Calculated properties

BaHf6N9 [P-31m] by r2SCAN -> modulus of rigidity 56 GPa, Young's modulus of elasticity 145 GPa
F4K2MoO3 [Cmc21, No. 36] by r2SCAN+rVV10 -> modulus of rigidity 11 GPa, Young's modulus of elasticity 29 GPa
N7NbScTi5 [R-3m, No. 166] by PBEsol -> modulus of rigidity 198 GPa, Young's modulus of elasticity 485 GPa
cerium monosilicide (CeSi) [Cmcm, No. 63] by r2SCAN -> modulus of rigidity 43 GPa, Young's modulus of elasticity 105 GPa
IMoNbTe3 [C2/m, No. 12] by r2SCAN+rVV10 -> modulus of rigidity 18 GPa, Young's modulus of elasticity 47 GPa
thallium gallium telluride (TlGaTe2) [C2, No. 5] by r2SCAN -> modulus of rigidity 9 GPa, Young's modulus of elasticity 24 GPa
HfN3Sc2 [P-3m1, No. 164] by r2SCAN+rVV10 -> modulus of rigidity 184 GPa, Young's modulus of elasticity 439 GPa
As23GdSe24Te12 [Cm, No. 8] by r2SCAN+rVV10 -> modulus of rigidity 17 GPa, Young's modulus of elasticity 43 GPa
CaC2O4 [Pmna] by r2SCAN -> modulus of rigidity 12 GPa, Young's modulus of elasticity 34 GPa
CdHf2N3Zr2 [P63/mmc, No. 194] by r2SCAN -> modulus of rigidity 102 GPa, Young's modulus of elasticity 258 GPa
CaNaO5Re [P4/nmm, No. 129] by r2SCAN -> modulus of rigidity 17 GPa, Young's modulus of elasticity 47 GPa
Zr6AuSn2 [P-62m] by PBEsol -> modulus of rigidity 53 GPa, Young's modulus of elasticity 139 GPa